r2SCAN+rVV10 gives orthorhombic WTe₂ a theoretical density of 9.23 g cm⁻³, an E_hull (compound itself excluded from the hull) of -72 meV per atom, a cohesive energy of 4.58 eV/atom and a density of states at the Fermi level of 0.13 per eV per atom. Measurements on it find a density of 9.43 g/cm³ (orthorhombic, 298 K).

r2SCAN+U gives monoclinic BaNi₂TiO₆ [C2/m] a volume of 11.6 Å³/atom.

r2SCAN+rVV10 predicts that the (001) surface of MgSb2S4 [C2/m] has an E_surf of 0.18 J/m^2.

DFT-HSE06 gives orthorhombic Lu₆CdSnO₁₂ [Pcca] a formation energy of -3.11 eV/atom.

DFT-r2SCAN gives tetragonal Na₄CdOF₄ [I4/mmm] a modulus of elasticity in shear of 40 GPa and a Young's modulus of 100 GPa.

DFT-r2SCAN gives orthorhombic LiAg₂VO₄ [Pmn2₁] a volume of 13.2 Å³/atom.

r2SCAN+U gives rhombohedral Mn₄TiTc₃O₁₂ [R3c] a volume of 11.0 Å³/atom.

GW (G0W0 from r2SCAN) predicts that BF3 [P212121] has a theoretical band gap Eg of 14.51 eV.

DFT-r2SCAN gives orthorhombic CuIn₂Ge₂N₅ [Pbcn] a volume of 13.5 Å³/atom.

DFT-r2SCAN predicts that tetragonal CaLa₃Fe₂Ti₂P₂N₆ [P4mm] has a site magnetic moment (max.) of 2.54 μB, a saturation magnetic polarisation Js of 0.03 T, a magnitude of the spin polarisation of the Fermi-level density of states of 23 % and an energy by which FM order is favored over the best competing order of -243 meV per magnetic atom.

r2SCAN+U predicts that monoclinic Mo₃O₅ [P2₁/c] has a theoretical density of 6.47 g cm⁻³, an E_hull (compound itself excluded from the hull) of 43 meV per atom and a density of states at the Fermi level of 0.02 per eV per atom.

r2SCAN+rVV10 gives orthorhombic AuSiNS [Pna2₁] a formation energy of -0.66 eV/atom.

r2SCAN+U gives rhombohedral ZnNi₃O₄ [R3m] a volume of 9.8 Å³/atom.

DFT-HSE06 gives hexagonal Li₂Tc₂N₃H [P6₃/mmc] a net magnetic moment μ of 0.00 Bohr magnetons per atom.

r2SCAN+U gives the (11-20) surface of MnTcO3 [R3c] a VBM depth below vacuum of 5.07 eV.

DFT-r2SCAN gives orthorhombic Ru₃Au₅ [Pmn2₁] a volume of 16.3 Å³/atom.

r2SCAN+rVV10 predicts that tetragonal Bi₂WO₇ [I4mm] has a volume of 16.6 Å³/atom.

DFT-PBEsol predicts that the (001) facet of tetragonal Zr₃V₂CrAs₃ [I4/mmm] has an E_surf of 1.55 J/m^2.

DFT-r2SCAN predicts that the (110) facet of tetragonal TcSi₂ [I4/mmm] has an E_surf of 0.61 J/m^2.

r2SCAN+U predicts that Cs4BiCu6SbF22 [Cm] (remark: the magnetic order is undecided) has a net magnetic moment μ of 0.06 Bohr magnetons per atom.

r2SCAN+rVV10 gives rhombohedral BiCuO₂ [R3̄m] a formation energy of -0.90 eV/atom.

DFT-r2SCAN predicts that hexagonal Ti₃Fe₃BeSi₂ [P6̄2m] has a volume of 12.7 Å³/atom.

DFT-r2SCAN predicts that tetragonal Li₃Y₂InF₁₂ [I4₁/a] has a B0 of 91 GPa.

DFT-r2SCAN predicts that hexagonal Co₂TaGe [P6₃/mmc] has a theoretical density of 11.78 g cm⁻³, an E_hull (compound itself excluded from the hull) of 101 meV per atom, a cohesive energy of 5.58 eV/atom and a density of states at the Fermi level of 0.41 per eV per atom.